Formula; Symmetry; Theory; Result
RbKThBr6; P-31c; r²SCAN+rVV10; "mean Bader charge (Rb) 0.87 e; mean Bader charge (K) 0.85 e; mean Bader charge (Th) 2.47 e; mean Bader charge (Br) -0.70 e"
Sr3Nb2MoO9; P-3m1; r²SCAN+U; "electrons per atom (filled shells, Nb 4d) 2.8; band centre from the Fermi level (filled shells, Nb 4d) -6.50 eV; electrons per atom (filled shells, Mo 4d) 4.2; band centre from the Fermi level (filled shells, Mo 4d) -4.67 eV; electrons per atom (filled shells, O 2p) 5.1; band centre from the Fermi level (filled shells, O 2p) -5.80 eV"
Cu2MgSe2; R-3m; r2SCAN; r2SCAN gap without the coupling 0.76 eV
SrLaGaS4; P21/m; r²SCAN+rVV10; volume 24.3 Å³/atom
TlYCrBr6; C2; r²SCAN+U+rVV10 shifted to the HSE06 gap; "refractive index at 589 nm (at 38° from a) 1.90; refractive index at 589 nm (along b) 1.93; refractive index at 589 nm (at 42° from c) 1.94"
RbAg3Cd4F12; Im-3; r2SCAN; volume 15.4 Å³/atom
Ba2PdSn6; P-3m1; r2SCAN; "interband ε2 (0.5 eV) 46; interband ε2 (0.75 eV) 55; interband ε2 (1 eV) 44; interband ε2 (1.25 eV) 30; interband ε2 (1.5 eV) 28; interband ε2 (2 eV) 21"
WMo5; C2/m; r2SCAN; "elastic constant (C44) 169 GPa; elastic constant (C55) 113 GPa; elastic constant (C66) 114 GPa; elastic constant (C15) 0.7 GPa; elastic constant (C25) -0.4 GPa; elastic constant (C35) 2.1 GPa"